DFT results

PBEsol gives a Bi2In2Ni3(110) slab (No. 12) (7.9 Å film) a work function of 4.0 eV.

r2SCAN gives SnKCsCl6 (No. 216) (remark: doubtful) a hole mass (harmonic mean over directions) of 1.554 m_e.

LAK gives Ni substituting for Pt (site 1 of 3) in Pt3Al (P4/mbm) (1 in 24) (remark: doubtful: it includes the strain energy of another functional's geometry) a substitution energy of 0.2 eV.

PBEsol predicts that a sheet of Ga6Se3Te2S (remark: doubtful) has an ionization potential of 5.6 eV.